1. orthorhombic Ag₂AsSe₃ (Imm2), (010) slab, 6.0 Å thick: PBEsol (remark: doubtful) electronic DOS in a window of about ±0.2 eV centered on the Fermi energy 0.472 states/eV per atom
2. monoclinic Ba₈AuIn₂ (C2/m), (001) slab, 7.6 Å thick: HSE06 electronic DOS in a window of about ±0.2 eV centered on the Fermi energy 0.910 states/eV per atom
3. MoRu₂, (0001)-oriented film, film thickness ~13 Å: vdW-DF3-opt1 electronic DOS in a window of about ±0.2 eV centered on the Fermi energy 1.009 states/eV per atom
4. orthorhombic Sn₃Si₆C (Imm2): MS-B86bl electronic DOS in a window of about ±0.2 eV centered on the Fermi energy 0.128 states/eV per atom
5. tetragonal Mg₄Ga₂N (I4₁/amd), (110) slab, 7.5 Å thick: LDA (remark: doubtful) electronic DOS in a window of about ±0.2 eV centered on the Fermi energy 0.418 states/eV per atom
6. tetragonal Ti₂Ga₃ (P4/m), (100) slab, 21.7 Å thick: r2SCAN electronic DOS in a window of about ±0.2 eV centered on the Fermi energy 0.527 states/eV per atom
7. Zr6CO2, (10-10) film, about 15 Å thick (on the ordered crystal's own axes): PBEsol electronic DOS in a window of about ±0.2 eV centered on the Fermi energy 0.843 states/eV per atom
8. Cu3Al (P63/mmc), (10-10) surface, 8.9 Å film: r²SCAN+D3(BJ)-ATM electronic DOS in a window of about ±0.2 eV centered on the Fermi energy 0.288 states/eV per atom
9. LaC8 (P6/mmm): TM electronic DOS in a window of about ±0.2 eV centered on the Fermi energy 0.192 states/eV per atom
10. hexagonal CrIr₅ (P6̄2m), (101̄0) slab, 4.1 Å thick: PBEsol+SOC electronic DOS in a window of about ±0.2 eV centered on the Fermi energy 1.477 states/eV per atom, maximum spin magnetic moment on a single atom 1.898 μB, maximum absolute m_orb over all atomic sites 0.079 μB
11. tetragonal Ti₂NbZn (I4/mmm), (100) slab, 7.9 Å thick: TM electronic DOS in a window of about ±0.2 eV centered on the Fermi energy 1.339 states/eV per atom
12. La₆In₂Sb, (101̄0)-oriented film, thickness: approx. 8 Å, indexing: ordered cell: HSE06 electronic DOS in a window of about ±0.2 eV centered on the Fermi energy 1.315 states/eV per atom
13. Sc5Ag4Zn (P4/mmm), (110) surface, 4.8 Å film: r2SCAN electronic DOS in a window of about ±0.2 eV centered on the Fermi energy 1.192 states/eV per atom
14. trigonal Au₃In₃BiSb₂ (P3m1): PBEsol (remark: doubtful) electronic DOS in a window of about ±0.2 eV centered on the Fermi energy 0.437 states/eV per atom
15. ZrAu2 (I4/mmm): r²SCAN+SOC electronic DOS in a window of about ±0.2 eV centered on the Fermi energy 0.529 states/eV per atom, ⟨v_F⟩ 2.521 10⁵ m/s
16. Sc4PtCu2Ga (R-3m), (10-10) surface, 6.6 Å film: r2SCAN electronic DOS in a window of about ±0.2 eV centered on the Fermi energy 0.648 states/eV per atom